First-principles data

Q: What does RPBE on r2SCAN geometries give for substitutional Re solute on the Ru site at the (0001) growth fault (I1) in elemental ruthenium [P6<sub>3</sub>/mmc, #194] (remark: not checked against measurements; the reference site may not be converged)?
A: The segregation energy at the site closest to the fault plane (negative = bound) is 0.021 eV and the E<sub>seg</sub> at the most stable site near the fault, negative for binding is -0.023 eV.

Q: What does RPBE on r2SCAN geometries give for the Al vacancy at the antiphase boundary on (112) in NiAl [Pm-3m] (with a shift of 1/2[11-1]) (remark: not checked against measurements; may be too low, as whole planes slid)?
A: The segregation energy at the site closest to the fault plane (negative = bound) is -0.778 eV.

Q: What does PBEsol on rescaled r2SCAN geometries (VASP) give for substitutional Al on the Si site at the (4,1) stacking fault on the (0001) plane in carborundum [P6<sub>3</sub>mc, #186] (4H stacking, Zhdanov indices ordered towards the Si face, total charge -1 e) (remark: not checked against measurements; uncertain by about 0.005 eV from the potential step across the fault)?
A: The segregation energy (on the site nearest the fault plane, negative if bound, from the bulk's hexagonal site, from the side of the polar fault on which the guest's energy is lower) is 0.018 eV and the segregation energy (on the lowest site near the fault, negative if bound, from the bulk's hexagonal site, from the side of the polar fault on which the guest's energy is lower) is -0.062 eV.

Q: What does RPBE on r2SCAN geometries give for Ag on Cu's site at the extrinsic stacking fault on (111) in Cu [Fm-3m] (remark: not checked against measurements)?
A: The segregation energy at the site closest to the fault plane (negative = bound) is -0.007 eV and the E<sub>seg</sub> at the most stable site near the fault, negative for binding is -0.009 eV.

Q: What does PBEsol on rescaled r2SCAN geometries (VASP) give for germanium replacing indium at the intrinsic stacking fault on the (111) plane in indium monoantimonide [F-43m, #216] (charge state +1) (remark: not checked against measurements; uncertain by about 0.005 eV from the potential step across the fault)?
A: The dopant segregation energy at the site closest to the fault plane, taken from the side of the polar fault with the lower dopant energy, negative values meaning segregation is favored is 0.011 eV and the dopant segregation energy at the most favorable site near the fault, taken from the side of the polar fault with the lower dopant energy, negative values meaning segregation is favored is 0.008 eV.

Q: What does PBEsol on rescaled r2SCAN geometries (VASP) give for antimony on a gallium site at an antiphase domain boundary lying on (110) in gallium monoarsenide [F-43m, #216] (laterally displaced from the ideal structure, net charge 0 e (e > 0)) (remark: not checked against measurements; the reference site may not be converged)?
A: The segregation energy at the site closest to the fault plane (negative = bound) is -0.480 eV.

Q: What does RPBE on r2SCAN geometries give for tungsten on a ruthenium site at an antiphase domain boundary lying on (112) in ruthenium monoaluminide [Pm-3m, #221] (1/2[11-1] translation, with the structure then moved off ideal parallel to the fault plane) (remark: not checked against measurements)?
A: The segregation energy at the site closest to the fault plane (negative = bound) is -1.013 eV.

Task: estimate the DFT (r2SCAN) result for In_Cd at the (0001) I2 stacking fault in cadmium monosulfide [P6<sub>3</sub>mc, #186] (charge state +1) (remark: not checked against measurements).
Answer: dopant segregation energy at the site closest to the fault plane, taken from the side of the polar fault with the lower dopant energy, negative values meaning segregation is favored 0.043 eV and dopant segregation energy at the most favorable site near the fault, taken from the side of the polar fault with the lower dopant energy, negative values meaning segregation is favored 0.008 eV